Computed values

| Formula | System | Method | Remark | Thermodynamic threshold (T = 0 K) [eV] |
|---|---|---|---|---|
| gas-phase electron-impact dissociative ionization e + ReI3 → ReI2⁺ + I + 2e | - | B2GP-PLYP-D3(BJ)//ωB97X-D3(BJ) | not checked against measurements | 10.59 |
| dissociative electron attachment to gas-phase FeCl(CO)2 yielding Fe(CO)2⁻ + Cl | - | r²SCAN-D4//ωB97X-D3(BJ) | not checked against measurements; a ground state's spin is unsure | 3.15 |
| gas-phase DEA channel GaH2(NiPr2) + e⁻ → GaH2 + NiPr2⁻ | - | r²SCAN-D4//ωB97X-D3(BJ) | not checked against measurements | 2.49 |
| the gas-phase dissociative ionization e⁻ + BBr3(thf) → BBr2(thf) + Br⁺ + 2 e⁻ | thf: tetrahydrofuran | PBE0-D3(BJ)//ωB97X-D3(BJ) | not checked against measurements | 15.81 |